Computed values

Formula, Symmetry, System, Method, Result
TiNbO4 (010) surface, Cmmm, 13.4-Å-thick slab, LDA, mean nearest-neighbour distance 1.925 angstrom; film thickness measured between the outermost atomic centers 12.74 angstrom; shortest interatomic distance 1.797 angstrom
InAl4Sb5 (11-20) surface, R3m, 4.5-Å-thick slab, PBE, mean nearest-neighbour distance 2.666 angstrom; film thickness measured between the outermost atomic centers 3.164 angstrom; shortest interatomic distance 2.643 angstrom
Ga3AlP3As (010) surface, Cm, 3.9-Å-thick slab, PBE, mean nearest-neighbour distance 2.325 angstrom; film thickness measured between the outermost atomic centers 2.753 angstrom; shortest interatomic distance 2.303 angstrom
alpha-titanium (0001) surface, -, 13.8-Å-thick slab, PBEsol, mean nearest-neighbour distance 2.747 angstrom; film thickness measured between the outermost atomic centers 11.25 angstrom; shortest interatomic distance 2.714 angstrom
C54 TiGe2, Fddd, "(010) surface, 8.5 Å film", r2SCAN, mean nearest-neighbour distance 2.590 angstrom; film thickness measured between the outermost atomic centers 7.559 angstrom; shortest interatomic distance 2.553 angstrom
Fe3Ni2 (010) surface, Fmmm, 7.5-Å-thick slab, PBEsol, mean nearest-neighbour distance 2.392 angstrom; film thickness measured between the outermost atomic centers 5.702 angstrom; shortest interatomic distance 2.363 angstrom
WSeTe, P63mc, "2D sheet, 2-layer", rev-vdW-DF2, mean nearest-neighbour distance 2.615 angstrom; thickness t measured between outermost atomic centres 10.32 angstrom; mean layer spacing 6.805 angstrom
RuCu (10-10) surface, R-3m, 3.8-Å-thick slab, PBEsol, mean nearest-neighbour distance 2.459 angstrom; film thickness measured between the outermost atomic centers 3.183 angstrom; shortest interatomic distance 2.399 angstrom